HfZrTa2Si2 (Fmm2, No. 42); HSE; enthalpy of formation: -0.75 eV/atom
CrB-type YGe (Cmcm, No. 63); PET-OMAD-S (machine-learned potential) (remark: without LO-TO splitting); highest Γ-point phonon frequency: 207 1/cm
Mn2FeIn (F-43m, No. 216); GGA-PBEsol (remark: not the ground state); C12: 158.8 GPa; C44: 65.40 GPa; largest local spin magnetic moment μ_spin: 2.964 Bohr magnetons; ν_VRH: 0.437
Ge9C (R3m, No. 160), +1.6% uniaxial strain along [0001], other dimensions held; r²SCAN; DOS within ~0.2 eV of EF: 0.065 states/eV per atom; E_strain: 2.976 meV per atom; uniaxial stress σ (positive in tension): 2.841 GPa
VIr2Zn (P4/mmm), +2% biaxial strain in the (001) plane; r²SCAN; a: 2.882 Å; lattice parameter c: 6.670 Å; calculated density: 15.01 g/cm³; average nearest-neighbor distance: 2.619 Å; minimum first-shell distance around Ir: 2.605 Å; longest Ir–neighbour distance in the first coordination sphere: 2.882 Å
Ru4Zn2AlGe (P4/mmm, No. 123); SevenNet-l3i5 (machine-learned potential); lowest q = 0 optical phonon frequency ν_opt (minus sign if imaginary): 55.43 1/cm
NaLiBeS2 (Ima2, No. 46); GGA-PBEsol; static dielectric constant: 15.2
PbHg3ZnTe5 (R3m, No. 160); GGA-PBEsol; enthalpy of formation: -0.16 eV/atom